Calculated properties

Calculations on aqueous [SiO2(C6H5O3)(OH)]²⁻ (tetrahedral, singlet, ligand bound by 1 phenolic O; ligand, in any protonation state: maltolate) with B3LYP-D4/C-PCM with 12 explicit outer waters (remark: a structure keeps a stray imaginary mode) yield a mean bond length from Si to the ligand's phenolic O of 1.720 Å, a mean bond length from Si to oxo of 1.596 Å, a mean bond length from Si to hydroxide of 1.661 Å, a number of hydrogen bonds donated to the outer waters of 1 and a number of hydrogen bonds accepted from the outer waters of 8.